1. Ba2Sn3O8 in C2/m: r²SCANh cell volume per atom 16.1 Å3/atom
2. Y8GaB32 in #44, non-spin-polarized: r²SCAN cell volume per atom 10.3 Å3/atom